First-principles data

At the SevenNet-l3i5 (machine-learned potential) level, monoclinic Ti6CP5 (P2/m, no. 10) shows an arithmetic mean of the Voigt and Reuss shear moduli of 54.04 GPa and a modulus of elasticity (Hill average) of 144.0 GPa.